First-principles data

SiAsS (space group P-1), sheet, 2-layer | LDA | electron effective mass m*: 0.30 mₑ
CdI2 (space group R-3m), sheet, 4 layers | LDA | electron effective mass m*: 0.44 mₑ
LiCd2GaS4 (space group I-42m) | r2SCAN | electron effective mass m*: 0.23 mₑ
MnPdO4 (space group C2/m), sheet, 2-layer | r2SCAN (remark: not the ground state; doubtful) | electron effective mass m*: 1.60 mₑ
Pb5CdSe6 (space group C2/m) | PBEsol (remark: doubtful) | electron effective mass m*: 0.17 mₑ
Al6AsSb5 (space group C2) | TPSS (remark: doubtful) | electron effective mass m*: 0.26 mₑ
AgZnGaS3 (space group Cm) | r2SCAN | electron effective mass m*: 0.19 mₑ
Sc2GeO5 (space group I41/amd) | r2SCAN | electron effective mass m*: 0.66 mₑ